Computed values

Crystal  Case  Theory  Remark  Surface segregation energy from the 6th atomic layer, negative if favorable [eV]  6th-to-2nd-layer segregation energy, negative when segregation is favoured [eV]  Segregation energy from the sixth atomic layer to the third atomic layer, negative if favourable [eV]  E_seg(6→4), negative = favourable [eV]
clean (110)-oriented GaP surface  neutral N atom on P's site, 1.25 nm² simulation cell  rev-vdW-DF2//r²SCAN+rVV10  r2SCAN+rVV10 missed its lab check  -0.13  -0.24  0.08  -0.03